Simulation summary

Crystal, Space group, Theory, Formation energy [eV/atom]
RhYGe2, No. 71, r2SCAN, -0.90
SrTi2O5, Pmmn, r2SCAN, -3.39
HgCuAgSiSe4, No. 82, r2SCAN+rVV10, -0.31
ZnPdMg, No. 63, r2SCAN, -0.51
AgZn15Sn16Sb32, P-4, PBEsol, 0.00
LaPTe4, No. 2, rev-vdW-DF2, -0.52
Pt3Ni2, No. 139, r2SCAN, -0.12
Y24Al7ReO48, P1, r2SCAN, -3.64